- Mg2NiRh5B2 in P4/mbm, (100) surface, ending in Rh over Mg: r²SCAN direction-averaged surface stress (tensile positive) 2.0 N/m
- orthorhombic SrCuO2 in Cmcm, No. 63, neutral Cu vacancy (V_Cu), Cu-rich conditions: r²SCAN formation energy 1.84 eV
- orthorhombic Y3O4Br in Cmcm, No. 63, native Br interstitial (Br_i), in the growth regime where the defect forms most readily: r²SCAN with HSE06 band edges formation energy in the +1 charge state with the Fermi level at the valence band maximum 0.59 eV, formation energy in the 0 charge state with the Fermi level at the valence band maximum 2.65 eV, formation energy in the -1 charge state with the Fermi level at the valence band maximum 5.05 eV
- (101) tetragonal CaPdPtGe2 surface in P4/nmm, No. 129, PdGe-terminated, with PtGe beneath and, on the other side, terminated by 2 Ca, with PdGe beneath: r²SCAN surface energy γ̄ (mean of top and bottom surfaces) 1.04 J/m², mean direction-averaged surface stress (tensile positive) 0.9 N/m